HSE predicts that a (100)-oriented surface of tetragonal MgPdGa [I4mm, No. 107] (slab thickness = 8.1 Å) has a density of states N(E) averaged over approximately EF ± 0.2 eV of 0.237 states/eV per atom.
r²SCAN predicts that the (100) surface of ScFeSi [P4/nmm] (9.7 Å film) (remark: doubtful) has a density of states N(E) averaged over approximately EF ± 0.2 eV of 0.660 states/eV per atom, a spin polarization around the Fermi energy of -24.50 % and a maximum site-projected spin moment of 2.425 Bohr magnetons.
TM predicts that a (100)-oriented surface of tetragonal AgAl3 [P4/nmm, No. 129] (slab thickness = 7.2 Å) (remark: doubtful) has a density of states N(E) averaged over approximately EF ± 0.2 eV of 0.458 states/eV per atom.
DFT-LDA predicts that a (100)-oriented surface of orthorhombic Ca2Al3 [Fdd2, No. 43] (slab thickness = 12.7 Å) has a density of states N(E) averaged over approximately EF ± 0.2 eV of 0.671 states/eV per atom.
r2SCAN+rVV10 predicts that a (110)-oriented surface of monoclinic Y8Zn2In [C2/m, No. 12] (slab thickness = 14.4 Å) has a density of states N(E) averaged over approximately EF ± 0.2 eV of 1.038 states/eV per atom.
BEEF-vdW gives NdIrSi3 [I4mm] a density of states N(E) averaged over approximately EF ± 0.2 eV of 0.874 states/eV per atom, a spin polarization around the Fermi energy of 68.25 % and a maximum site-projected spin moment of 3.060 Bohr magnetons.
GGA-PBEsol gives a (100) film of FeCo4Ge (about 15 Å thick (on the ordered crystal's own axes), with Ir for the outermost Co) a density of states N(E) averaged over approximately EF ± 0.2 eV of 1.191 states/eV per atom, a spin polarization around the Fermi energy of -38.14 % and a maximum site-projected spin moment of 2.312 Bohr magnetons.
HSE gives ZrTa2Al4 [I4/mmm] a density of states N(E) averaged over approximately EF ± 0.2 eV of 0.222 states/eV per atom.
HSE gives a (001)-oriented surface of cubic K3WS4 [I-43m, No. 217] (slab thickness = 15.2 Å) a density of states N(E) averaged over approximately EF ± 0.2 eV of 0.609 states/eV per atom.
r²SCAN predicts that a (10-10)-oriented surface of hexagonal YbZnPb [P6_3mc, No. 186] (slab thickness = 16.3 Å) (remark: doubtful) has a density of states N(E) averaged over approximately EF ± 0.2 eV of 2.578 states/eV per atom.
r²SCAN predicts that the (110) surface of Mg2Rh3In [P4/mmm] (4.4 Å film) has a density of states N(E) averaged over approximately EF ± 0.2 eV of 1.187 states/eV per atom.
HSE predicts that tetragonal La2Rh2Bi [P4/mbm, No. 127] (remark: doubtful) has a density of states N(E) averaged over approximately EF ± 0.2 eV of 0.479 states/eV per atom.
HSE predicts that monoclinic Ca2Pt2GaSn3 [Cm, No. 8] has a density of states N(E) averaged over approximately EF ± 0.2 eV of 0.239 states/eV per atom.
r2SCAN+rVV10 gives a (100)-oriented surface of monoclinic NiAgZn4 [C2/m, No. 12] (slab thickness = 8.6 Å) (remark: doubtful) a density of states N(E) averaged over approximately EF ± 0.2 eV of 0.344 states/eV per atom.
HSE gives a (100)-oriented surface of monoclinic Pd2Au8Ag [C2/m, No. 12] (slab thickness = 14.0 Å) (remark: doubtful) a density of states N(E) averaged over approximately EF ± 0.2 eV of 0.271 states/eV per atom.
vdW-DF-cx predicts that a (110)-oriented surface of tetragonal TiPd4 [I4/m, No. 87] (slab thickness = 13.1 Å) has a density of states N(E) averaged over approximately EF ± 0.2 eV of 0.896 states/eV per atom.
r2SCAN+SOC predicts that the (110) surface of Sc4PdAg3 [P4/mmm] (11.8 Å film) (remark: doubtful: the k-mesh, or the interpolation on it, may be too coarse) has a density of states N(E) averaged over approximately EF ± 0.2 eV of 0.811 states/eV per atom.
vdW-DF2 predicts that a (11-20)-oriented surface of trigonal Sr2Ag6Sn [P-3m1, No. 164] (slab thickness = 11.9 Å) has a density of states N(E) averaged over approximately EF ± 0.2 eV of 0.407 states/eV per atom.
r²SCAN gives a (10-11)-oriented surface of rhombohedral Au7Ag6 [R-3m, No. 166] (slab thickness = 13.9 Å) (remark: doubtful: the k-mesh, or the interpolation on it, may be too coarse) a density of states N(E) averaged over approximately EF ± 0.2 eV of 0.253 states/eV per atom.
HSE predicts that CoNi5 [P-6m2] has a density of states N(E) averaged over approximately EF ± 0.2 eV of 0.453 states/eV per atom, a spin polarization around the Fermi energy of -55.02 % and a maximum site-projected spin moment of 2.131 Bohr magnetons.
WC gives monoclinic Pd5Sn [C2/m, No. 12] a density of states N(E) averaged over approximately EF ± 0.2 eV of 0.747 states/eV per atom.
HSE gives a slab model of the (110) surface of Sc2CoGa (approx. thickness 9 Å, Cu instead of the outermost Ga) a density of states N(E) averaged over approximately EF ± 0.2 eV of 0.678 states/eV per atom.
MS1 predicts that a slab model of the (110) surface of MoRu3Si2 (thickness ≈ 8 Å, indices referred to the ordered cell, Pt substituted for the outermost Ru) has a density of states N(E) averaged over approximately EF ± 0.2 eV of 0.533 states/eV per atom.
r²SCAN predicts that a (010)-oriented surface of orthorhombic Sr3MgIn [Cmcm, No. 63] (slab thickness = 11.0 Å) has a density of states N(E) averaged over approximately EF ± 0.2 eV of 0.710 states/eV per atom.
r2SCAN+SOC gives a (101)-oriented surface of tetragonal La2SbO2 [I4/mmm, No. 139] (slab thickness = 7.7 Å) (remark: doubtful: the cells may differ in a second way, such as a distortion that only some of them made, so their differences needn't come from the stated change) a density of states N(E) averaged over approximately EF ± 0.2 eV of 0.248 states/eV per atom.
r²SCAN gives a (10-10) film of Y2Pt4InAl (about 8 Å thick, with Ag for the outermost Pt) a density of states N(E) averaged over approximately EF ± 0.2 eV of 0.535 states/eV per atom.
GGA-PBEsol predicts that a slab model of the (010) surface of manganese orthogermanate (approx. thickness 14 Å, Mg instead of the outermost Mn) has a density of states N(E) averaged over approximately EF ± 0.2 eV of 0.074 states/eV per atom, a spin polarization around the Fermi energy of 52.80 % and a maximum site-projected spin moment of 4.178 Bohr magnetons.
HSE predicts that a slab model of the (100) surface of HfZrMo (approx. thickness 8 Å, Ti instead of the outermost Zr) has a density of states N(E) averaged over approximately EF ± 0.2 eV of 0.882 states/eV per atom.
r²SCAN gives a slab model of the (100) surface of LaIrSn3 (thickness ≈ 10 Å, indices referred to the ordered cell, Al substituted for the outermost Sn) a density of states N(E) averaged over approximately EF ± 0.2 eV of 0.502 states/eV per atom.
GGA-PBEsol predicts that a (100)-oriented surface of orthorhombic SrGaSb [Pnma, No. 62] (slab thickness = 12.1 Å) has a density of states N(E) averaged over approximately EF ± 0.2 eV of 0.341 states/eV per atom.
GGA-PBEsol predicts that the (010) surface of Hf2WTiO8 [Cmm2] (10.1 Å film) has a density of states N(E) averaged over approximately EF ± 0.2 eV of 0.347 states/eV per atom, a spin polarization around the Fermi energy of 57.06 % and a maximum site-projected spin moment of 0.462 Bohr magnetons.
GGA-PBEsol predicts that a (110)-oriented surface of tetragonal Sr3Au2Sn [P4/mmm, No. 123] (slab thickness = 10.7 Å) has a density of states N(E) averaged over approximately EF ± 0.2 eV of 0.552 states/eV per atom.